{"formula": "gas-phase abstraction ScCp2Cl + SiCl3 → ScCp2 + SiCl4", "xc": "PW6B95-D3(BJ)//ωB97X-D3(BJ)", "remark": "the same calculation in ωB97M-V missed its lab check on activation energies; the saddle lies below the separated products", "enthalpy barrier at 298 K with respect to the free reactants on the doublet potential energy surface [kJ mol⁻¹]": -63.5}
{"formula": "gas-phase formation of Ru(NH2)2Cl2 and HCl from Ru(NH2)Cl3 and NH3 by protonolysis", "xc": "PW6B95-D3(BJ)//ωB97X-D3(BJ)", "remark": "the same calculation in ωB97M-V missed its lab check on activation energies; the saddle lies below the separated products", "enthalpy of the singlet transition state relative to the separated reactants at 298 K [kJ mol⁻¹]": 9.8}
{"formula": "gas-phase formation of Si(OCH3)4 and HF from SiF(OCH3)3 and CH3OH by protonolysis", "xc": "r²SCAN-D4//ωB97X-D3(BJ)", "remark": "the same calculation in ωB97M-V missed its lab check on activation energies", "enthalpy of the singlet transition state relative to the separated reactants at 298 K [kJ mol⁻¹]": 80.4}
{"formula": "gas-phase abstraction W((CH3)3CN)2(N(CH3)2)2 + CH3 → W(CH3C(CH2)(CH3)N)((CH3)3CN)(N(CH3)2)2 + CH4", "xc": "PBE0-D3(BJ)//ωB97X-D3(BJ)", "remark": "the same calculation in ωB97M-V missed its lab check on activation energies", "enthalpy barrier at 298 K with respect to the free reactants on the doublet potential energy surface [kJ mol⁻¹]": 34.4}
{"formula": "gas-phase protolysis Ir(EtCp)(CO)2 + CH3OH → Ir(CH3O)(CO)2 + EtCpH", "case": "EtCpH: 1-ethylcyclopentadiene", "xc": "PW6B95-D3(BJ)//ωB97X-D3(BJ)", "remark": "the same calculation in ωB97M-V missed its lab check on activation energies; the saddle lies below the separated products; part of the path wasn't followed, so the barrier may be higher", "enthalpy of the singlet transition state relative to the separated reactants at 298 K [kJ mol⁻¹]": 99.1}
{"formula": "gas-phase formation of Ni(CH2CHCH2)(CH3S) and CH3CHCH2 from Ni(CH2CHCH2)2 and CH3SH by protonolysis", "xc": "PBE0-D3(BJ)//ωB97X-D3(BJ)", "remark": "the same calculation in ωB97M-V missed its lab check on activation energies", "enthalpy of the singlet transition state relative to the separated reactants at 298 K [kJ mol⁻¹]": 12.1}
{"formula": "vapor-phase protonolysis of Al(CH3CH(CH3)O)(CH3)2 with PH3, yielding Al(CH3)2(PH2) + CH3CH(CH3)OH", "xc": "PW6B95-D3(BJ)//ωB97X-D3(BJ)", "remark": "the same calculation in ωB97M-V missed its lab check on activation energies; the saddle lies below the separated products", "enthalpy of the singlet transition state relative to the separated reactants at 298 K [kJ mol⁻¹]": 67.4}
{"formula": "gas-phase protolysis TiCpCl2F + HF → TiCpClF2 + HCl", "xc": "PBE0-D3(BJ)//ωB97X-D3(BJ)", "remark": "the same calculation in ωB97M-V missed its lab check on activation energies", "enthalpy of the singlet transition state relative to the separated reactants at 298 K [kJ mol⁻¹]": 23.5}
{"formula": "gas-phase formation of InI3 and HCl from InClI2 and HI by protonolysis", "xc": "PW6B95-D3(BJ)//ωB97X-D3(BJ)", "remark": "the same calculation in ωB97M-V missed its lab check on activation energies", "enthalpy of the singlet transition state relative to the separated reactants at 298 K [kJ mol⁻¹]": -16.1}
{"formula": "ligand redistribution HfH3(CH3O)(g) + SiH4(g) → HfH4(g) + SiH3OCH3(g)", "xc": "ωB97M-V//ωB97X-D3(BJ)", "remark": "not checked against measurements; the saddle lies below the separated products", "enthalpy of the singlet transition state relative to the separated reactants at 298 K [kJ mol⁻¹]": 69.9}
{"formula": "formation of TiF3 and GeH3F from TiF4 and GeH3 via gas-phase abstraction", "xc": "PBE0-D3(BJ)//ωB97X-D3(BJ)", "remark": "the same calculation in ωB97M-V missed its lab check on activation energies", "enthalpy barrier at 298 K with respect to the free reactants on the doublet potential energy surface [kJ mol⁻¹]": 34.2}
{"formula": "gas-phase formation of Pt(CH2CHCH2)Br and CH3CHCH2 from Pt(CH2CHCH2)2 and HBr by protonolysis", "xc": "ωB97M-V//ωB97X-D3(BJ)", "remark": "this method missed its lab check on activation energies", "enthalpy of the singlet transition state relative to the separated reactants at 298 K [kJ mol⁻¹]": 57.1}